Simulation summary

With r2SCAN+rVV10, we obtain for a substrate-free Hf0.5Zr0.5O2 film 6 cation layers thick, cut parallel to the (101) plane of the tetragonal P42/nmc crystal (indexed on a 3.6 × 3.6 × 5.2 Å cell, Hf and Zr in alternate planes, with 2 H2O taken up on each face, doped with 2 Y for Hf and 1 O vacancy per 45 Å² cell, dopants in the middle layers) (remark: not checked against measurements; sensitive to the arrangement of H) a mean change on doping in the bond vectors of cation layer 1 (counted from the face with the higher vacuum level before doping) of 0.13 Å, a mean change on doping in the bond vectors of cation layer 2 (counted from the face with the higher vacuum level before doping) of 0.27 Å, a mean change on doping in the bond vectors of cation layer 3 (counted from the face with the higher vacuum level before doping) of 0.45 Å, a mean change on doping in the bond vectors of cation layer 4 (counted from the face with the higher vacuum level before doping) of 0.44 Å, a mean change on doping in the bond vectors of cation layer 5 (counted from the face with the higher vacuum level before doping) of 0.11 Å and a mean change on doping in the bond vectors of cation layer 6 (counted from the face with the higher vacuum level before doping) of 0.08 Å. Calculations on the reaction AlH3Cl* → AlH2Cl* + H* on Al/Ru-terminated RuAl(110) with harmonic transition-state theory on optB88-vdW//rev-vdW-DF2 (remark: the same calculation in rev-vdW-DF2 missed its lab check on barriers) yield a log10 of the backward rate constant in s⁻¹ (300 °C, per site at unit coverages) of 3.4.